[HSE06] ordered Ga2Se1.5Te1.5, 2D slab: calculated bandgap = 1.18 eV
[PBE] ordered Sn0.5Ge0.5 [Fmmm, no. 69], +2.4% shear strain between [100] and [010]: calculated bandgap = 0.00 eV